Computed values

Within LDA, a bilayer of MoSiGeN4 (N-Si-N-Mo-N-Ge-N from the bottom) on MoSi2N4 in AbBcBbA CbBaBbC stacking (sites lettered from the bottom, anions in capitals, strained to a common lattice) (remark: not checked against measurements) is found to have an energy relative to AbBcBbA BaAcAaB stacking of 43.93 meV per unit cell, an interlayer spacing between the facing atomic planes of 3.186 Å, an electrostatic potential step (vacuum above minus below) of -568.9 mV, an interlayer shear mode of rigid layers of 6.3 cm-1 and an interlayer breathing mode of rigid layers of 22.5 cm-1.